{"compound": "Mg impurity at the Σ9 (114)[1-10] symmetric tilt grain boundary in body-centered cubic Mo", "system": "substitutional at the most open Mo site, one solute per 0.84 nm²", "method": "r²SCAN", "remark": "this method missed its lab check", "segregation energy from substitutional solution in bulk molybdenum (negative when the solute is bound) [eV]": -1.10}